Calculated properties

* CuHf4Ge4(11-2) slab [C2/m, monoclinic]: r2SCAN meta-GGA work function 4.4 eV
* Ni3Ti2Ge(10-12) slab [P63/mmc, hexagonal]: r2SCAN meta-GGA work function 3.8 eV
* Zr3C2N [Immm], (103) surface: r2SCAN meta-GGA work function 3.1 eV
* C15 Mo2Zr(111) slab [Fd-3m, cubic]: r2SCAN meta-GGA work function 3.1 eV
* ZrAsSe(010) slab [Immm, orthorhombic]: r²SCAN+rVV10 work function 5.0 eV
* Cu4Th3P4O2(105) slab [I4/mmm, tetragonal]: r2SCAN meta-GGA work function 2.9 eV
* Pt2Hf2Mg(211) slab [P4/mbm, tetragonal]: r2SCAN meta-GGA work function 3.9 eV
* Ga3Sc5(114) slab [I4/mcm, tetragonal]: r²SCAN+rVV10 work function 3.8 eV
* hexagonal Sc3In [P63/mmc], (0001) surface: r2SCAN meta-GGA work function 3.8 eV
* ZnCu2Y2(011) slab [Immm, orthorhombic]: DFT (PBEsol) work function 3.0 eV
* AuSc2(101) slab [Pnma, orthorhombic]: r2SCAN meta-GGA work function 3.6 eV
* CuRbTe2(101) slab [P4/nmm, tetragonal]: r²SCAN+rVV10 work function 4.6 eV